First-principles data

## rock-salt MgO, S–vacancy pair moving on the O sublattice, path: the lowest for long-range travel, charge 0
r2SCAN meta-GGA results
remark: a rival form or path lies close; a doubtful electronic state; not checked against measurements
migration barrier at a hydrostatic volume change of -1.5%: 5.118 eV
migration barrier at a hydrostatic volume change of +1.5%: 4.860 eV
migration barrier at -2% biaxial strain in the (001) plane in the most favourable orientation: 5.028 eV
migration barrier at +2% biaxial strain in the (001) plane in the most favourable orientation: 4.556 eV
migration barrier at -1% strain under uniaxial stress along [110] in the most favourable orientation: 4.977 eV
migration barrier at +1% strain under uniaxial stress along [110] in the most favourable orientation: 4.782 eV